Computed values

Q: What does r2SCAN give for Al4NaO27Re4W3 [Pmc2_1] (wavelength: 633, thickness: 10)?
A: The polarization-dependent reflectance difference (633 nm) is 18 points, the average 400–700 nm optical absorption per particle volume for a small spherical nanoparticle in water is 5.5 μm² per μm³, the average 700–1350 nm optical absorption per particle volume for a small spherical nanoparticle in water is 36.9 μm² per μm³ and the ⟨ε2^inter⟩ (λ = 800–2500 nm) is 8.0.

Task: estimate the r2SCAN+rVV10 result for CoTe3(102) [Pnnm] (no spin).
Answer: work function 4.90 eV